DFT results

[DFT (r2SCAN)] CuEr2Ga (P4/mmm) (remark: 4f moments left out): magnetic moment = 0.00 μB/atom
[r2SCAN+rVV10] Ge2S3 (Pnma): shear modulus = 18 GPa, Young's modulus = 46 GPa [experiment: Ge2S3 (amorphous): shear modulus = 10.46 GPa (glass, listed for glass transition range)]